* HoS2 (P-1): HSE strongest Raman line above 50 cm⁻¹ in HSE06 500 cm⁻¹, scattering efficiency of the strongest Raman line above 50 cm⁻¹ in HSE06 538.5 10⁻⁹ per cm and steradian, scattering efficiency of all the Raman lines above 50 cm⁻¹, longitudinal ones aside, in HSE06 1855.0 10⁻⁹ per cm and steradian, share of the strongest Raman line in the spectrum's area, in HSE06 29 %, highest vibration at Γ, without the longitudinal shift, in HSE06 500 cm⁻¹